Computed values

formula, space group, functional, result
triclinic C₈HCsN₄O₂, P1̄, r2SCAN + SOC, "intrinsic conductivity per unit relaxation time (σ/τ) along the best-conducting principal axis at T = 900 K 0.00043 ×10¹⁸ per Ω m s; σ/τ (no doping, second principal direction, T = 900 K) 4e-05 ×10¹⁸ per Ω m s; electrical conductivity divided by relaxation time (undoped, third-best conducting axis, 900 K) 9.9e-06 ×10¹⁸ per Ω m s"
orthorhombic BaSc₂S₄, Pnma, r2SCAN + SOC, ratio of electrical conductivity to relaxation time at 900 K without doping 0.00020 ×10¹⁸ per Ω m s